| compound | space group | method | remark | magnetic moment per atom [μ_B/atom] |
|---|---|---|---|---|
| Tm2Co3Ga9 | Cmcm | r²SCAN | 4f moments left out | 0.0 |
| LiNb2O5 | No. 63 | r²SCANh | - | 0.0 |
| ordered CdSe0.8S0.2 | No. 44 | r²SCAN+rVV10 | - | 0.0 |
| SrBe2N2 | No. 140 | r²SCAN | - | 0.0 |
| Sr4AsI5 | No. 12 | HSE | - | 0.0 |
| β-barium orthotitanate | - | r²SCAN+rVV10 | - | 0.0 |
| Ba3ZnO4 | No. 167 | r²SCAN | - | 0.0 |
| ferroelectric lithium tantalate | No. 161 | r²SCANh | - | 0.0 |
| Ti2NiSi2 | No. 12 | r²SCAN | - | 0.0 |
| Cu2InBSe4 | I-4 | r²SCAN | - | 0.0 |
| Sb(TeO3)Cl | No. 62 | r²SCAN+rVV10 | - | 0.0 |
| Y2NiGe | No. 11 | r²SCAN | - | 0.0 |